Calculated properties

PBEsol run on Mn5CoIn6 (space group Immm, no. 71) finished: magnetic moment = 1.23 μB/atom
PBEsol run on FeCu2 (space group P21/m) (remark: not the ground state) finished: magnetic moment = 0.00 μB/atom
r2SCAN run on FrCrSe2 (space group R-3m, no. 166) finished: magnetic moment = 0.75 μB/atom
PBEsol run on CaReF6 (space group R-3), -2.4% uniaxial strain along [0001], other dimensions held finished: magnetic moment = 0.38 μB/atom
MS1 run on Mo3VO8 (space group Pmm2, no. 25) (remark: doubtful) finished: magnetic moment = 0.05 μB/atom
LDA run on FeCo2Al3 (space group P4/mmm, no. 123) finished: magnetic moment = 0.00 μB/atom
HSE06 run on MnHgSSe (space group P3m1, no. 156) (remark: not the ground state) finished: magnetic moment = 1.25 μB/atom
r2SCAN run on GdAgS2 (space group I41md) finished: magnetic moment = 1.75 μB/atom
r2SCAN run on LiRuC2O6 (space group R-3, no. 148) finished: magnetic moment = 0.10 μB/atom
PBEsol run on FeCo2Rh (space group I-4m2, no. 119), on the lattice of FeIr2Rh finished: magnetic moment = 1.78 μB/atom
PBEsol run on Co3Pt2Ni (space group P3m1, no. 156), on the lattice of Ru3Pt2Ni finished: magnetic moment = 1.13 μB/atom
LDA run on V4ZrS10 (space group P-3m1), -3% biaxial strain in the (0001) plane, other dimensions held finished: magnetic moment = 0.00 μB/atom
PBEsol+SOC run on LiSmPd2P2 (space group P-3m1, no. 164) finished: magnetic moment = 0.91 μB/atom
r2SCAN+rVV10 run on V2MoSe4Te2 (space group P3m1, no. 156), on the lattice of Ta2MoSe4Te2 finished: magnetic moment = 0.23 μB/atom
HISS run on Pt4AuNi5 (space group P4/mmm), spins ferromagnetic finished: magnetic moment = 0.73 μB/atom
HSE06 run on Mn3As (space group Pm-3n) finished: magnetic moment = 2.56 μB/atom
r2SCAN run on MnAl (space group Pm-3m, no. 221), +2.4% biaxial strain in the (001) plane finished: magnetic moment = 1.63 μB/atom
r2SCAN run on Pt3CoO4 (space group Cc, no. 9) finished: magnetic moment = 0.36 μB/atom
WC run on CrPt12Zn3 (space group P4/mmm, no. 123), -1.5% biaxial strain in the (001) plane finished: magnetic moment = 0.15 μB/atom
optPBE-vdW run on Co3Sn2 (space group P4/mmm, no. 123) (remark: doubtful) finished: magnetic moment = 0.62 μB/atom
MS2 run on L12 Ni3In finished: magnetic moment = 0.27 μB/atom
mBEEF run on Ba3IrO6 (space group C2/m, no. 12), +2.4% biaxial strain in the (010) plane, other dimensions held finished: magnetic moment = 0.30 μB/atom
vdW-DF-cx run on MnNi6Cu (space group P4/mmm, no. 123) finished: magnetic moment = 0.76 μB/atom
r2SCAN run on Cr5Rh (space group P4/mmm) (remark: doubtful) finished: magnetic moment = 0.53 μB/atom